Calculated properties

| Crystal | Space group | Theory | Result |
|---|---|---|---|
| titanium ruthenium germanide Ti4RuGe | P21/m, No. 11 | r²SCAN | E_f -0.5 eV atom⁻¹ |
| delafossite AgScO2 | R-3m | r²SCAN | density 5.57 g/cc; energy relative to competing phases -32 meV/atom; cohesive energy (E_coh) 5.64 eV atom⁻¹ |
| lanthanum yttrium nickel telluride LaYNi2Te5 | P2/m, No. 10 | r2SCAN+rVV10 | E_f -0.9 eV atom⁻¹ |
| thallium magnesium tin telluride Tl2MgSnTe4 | C2/c, No. 15 | G0W0 with spin-orbit coupling | computed band-gap energy 0.8 eV |